Calculated properties

Q: What does GGA-PBE give for cubic ordered Al₀.₂₅Ga₀.₇₅Sb (space group P4̄3m, cubic) (remark: doubtful: the smearing may have much effect on the result)?
A: The bulk elastic modulus is 39 GPa.

Task: estimate the AM05 result for a (100) slab of monoclinic Ni₂Cu₅ (space group C2/m, monoclinic) (4.0 Å thick layer).
Answer: work function 4.44 eV